When Al₂GaZn₉ (P4/mmm) is calculated with r²SCAN, the real part of the dielectric function at 633 nm is -28 and the optical dielectric constant (imaginary part, 633 nm) is 6.5. We ran r²SCAN on Ga₃Mg₂Pd₄ (C2/m) and found that its real part of the dielectric function at 633 nm is -10 and its optical dielectric constant (imaginary part, 633 nm) is 10. We ran r2SCAN+rVV10 on LiYbBi (Pnma) and found that its real part of the dielectric function at 633 nm is 14 and its optical dielectric constant (imaginary part, 633 nm) is 4.8. When CuGaRu₂Sc₄ (R3̄m) is calculated with r²SCAN, the real part of the dielectric function at 633 nm is 4.8 and the optical dielectric constant (imaginary part, 633 nm) is 12. We ran r²SCAN on Ag₃AlZn₁₂ (P4/mmm) and found that its real part of the dielectric function at 633 nm is -32 and its optical dielectric constant (imaginary part, 633 nm) is 13. We ran r²SCAN on fcc Gd and found that its real part of the dielectric function at 633 nm is 1.2 and its optical dielectric constant (imaginary part, 633 nm) is 14. When Rh₃Sc₂Ti (Cmmm) is calculated with r²SCAN, the real part of the dielectric function at 633 nm is -1.2 and the optical dielectric constant (imaginary part, 633 nm) is 13. We ran r²SCAN on CZr₂ (R3̄m) and found that its real part of the dielectric function at 633 nm is 0.10 and its optical dielectric constant (imaginary part, 633 nm) is 12. When FeRuSi2 (Pmma) is calculated with r²SCAN, the real part of the dielectric function at 633 nm is 9.8 and the optical dielectric constant (imaginary part, 633 nm) is 14. We ran r²SCAN on GeInN₂V₄ (P6̄m2) and found that its real part of the dielectric function at 633 nm is 1.8 and its optical dielectric constant (imaginary part, 633 nm) is 17. We ran r2SCAN+rVV10 on Bi₂CuSr (P4/nmm) and found that its real part of the dielectric function at 633 nm is -1.4 and its optical dielectric constant (imaginary part, 633 nm) is 3.1. We ran r²SCAN on La8Ir3 (R-3) and found that its real part of the dielectric function at 633 nm is -4.6 and its optical dielectric constant (imaginary part, 633 nm) is 16. When Rh5Ge2Si (Pbam) is calculated with r²SCAN, the real part of the dielectric function at 633 nm is 0.56 and the optical dielectric constant (imaginary part, 633 nm) is 27. We ran r²SCAN on AuB₂Nb₂ (Cmmm) and found that its real part of the dielectric function at 633 nm is 3.5 and its optical dielectric constant (imaginary part, 633 nm) is 20. We ran r²SCAN on LaScZn10 (Pmmm) and found that its real part of the dielectric function at 633 nm is 0.10 and its optical dielectric constant (imaginary part, 633 nm) is 26. We ran r²SCAN on Al₂Ca₂Pd₅Sn (P4/mbm) and found that its real part of the dielectric function at 633 nm is -8.9 and its optical dielectric constant (imaginary part, 633 nm) is 13. We ran r²SCAN on NRh₂Ti₆ (P2₁/c) and found that its real part of the dielectric function at 633 nm is 2.2 and its optical dielectric constant (imaginary part, 633 nm) is 18. When Ag₂Ge₄Pd₂Sr₃ (Immm) is calculated with r²SCAN, the real part of the dielectric function at 633 nm is -4.5 and the optical dielectric constant (imaginary part, 633 nm) is 11. When ErNiGe3 (Cmmm) is calculated with r²SCAN, the real part of the dielectric function at 633 nm is 1.7 and the optical dielectric constant (imaginary part, 633 nm) is 22. When AlY₂ (Cmcm) is calculated with r²SCAN, the real part of the dielectric function at 633 nm is 3.1 and the optical dielectric constant (imaginary part, 633 nm) is 24. We ran r²SCAN on B₆Lu₅Ni₁₉ (P6/mmm) and found that its real part of the dielectric function at 633 nm is -6.6 and its optical dielectric constant (imaginary part, 633 nm) is 22. When TiMo3As4 (Pm) is calculated with r²SCAN, the real part of the dielectric function at 633 nm is 5.1 and the optical dielectric constant (imaginary part, 633 nm) is 19. We ran r²SCAN on GaPdSrZn₂ (Imm2) and found that its real part of the dielectric function at 633 nm is -14 and its optical dielectric constant (imaginary part, 633 nm) is 15. We ran r²SCAN on CuPdRu₂Sc₄ (R3̄m) and found that its real part of the dielectric function at 633 nm is -4.4 and its optical dielectric constant (imaginary part, 633 nm) is 12.